DFT results

* H_fcc/Ru(0001) at θ_H = 1, surface Ru atom (bonded to 2 H and 9 Ru; level with the adsorbate-free surface's top heavy atom) beside reacted SiH2(NEt2)2 (turned into C8H23N2Si (with H from the slab, on Ru)), coverage = 0.63/nm2: PBEsol ΔSCF on r2SCAN+rVV10 geometries (remark: its lab check passed, but had no case like this; other products may be lower) Ru 3d5/2 BE (vs. EF, one-point calibration to experiment) 279.67 eV, Ru 3d5/2 binding energy shift relative to the substrate peak -0.32 eV
* Cl-covered Ge(100)-p(2×1) with all dimers doubly occupied (one Cl per dimer Ge), Ru atom (in O4Ru; bonded to 4 O) of reacted RuO4 (inserted into a surface bond), coverage = 0.78/nm2: HSE06 ΔSCF on r2SCAN+rVV10 geometries (remark: its lab check passed, but had no case like this; its calibration, in a metal, may not carry over; other products may be lower; less sure, as electrons probably drifted into a level that the hole pulls down; less sure for a transition metal in a compound) Ru 3d5/2 core ionization energy (relative to the vacuum level of the surface with no adsorbate, calibrated using one experimental peak) 288.76 eV
* pristine W(110), Ru atom (bonded to 6 C, and to 4 W of the surface) of intact adsorbed RuCp2, coverage = 0.88/nm2: RPBE ΔSCF on r2SCAN+rVV10 geometries (remark: its lab check passed, but had no case like this; partly dissociated, with a bond stretched by over 18%; its calibration, in a metal, may not carry over; less sure for a transition metal in a compound) Ru 3d5/2 BE (vs. EF, one-point calibration to experiment) 279.80 eV
* fluorinated monoclinic HfO2(001), with 7.6 bridging F per nm², Ru atom (bonded to 10 C) of intact adsorbed Ru(EtCp)2, coverage 0.95 per nm²: PBEsol ΔSCF on r2SCAN+rVV10 geometries (remark: its lab check passed, but had no case like this; one of several forms of this termination; the surface is metastable, as it has a lower form; its calibration, in a metal, may not carry over; less sure for a transition metal in a compound) Ru 3d5/2 core ionization energy (relative to the vacuum level of the surface with no adsorbate, calibrated using one experimental peak) 285.41 eV
* bare GaN(101̄0) surface, Ru atom (in O4Ru; bonded to 4 O, and to N of the surface) of reacted RuO4 (split into O3Ru (on Ga and N) and O (on Ga)), coverage = 1.01/nm2: PBEsol ΔSCF on r2SCAN+rVV10 geometries (remark: its lab check passed, but had no case like this; its calibration, in a metal, may not carry over; other products may be lower; less sure, as electrons probably drifted into a level that the hole pulls down; functionals disagree widely; less sure for a transition metal in a compound) Ru 3d5/2 core ionization energy (relative to the vacuum level of the surface with no adsorbate, calibrated using one experimental peak) 288.51 eV